DFT results

Crystal & Symmetry & Functional & Spontaneous volume magnetostriction ω$_s$ relative to the non-magnetic state [%] & Σ$_M$ [%] \\
\hline
manganese boride (Mn$_5$B$_3$) & #140 & DFT-r2SCAN & 7.43 & 1.50 \\
iron aluminum germanide (Fe$_4$AlGe) & #12 & DFT-r2SCAN & 10.80 & 2.27 \\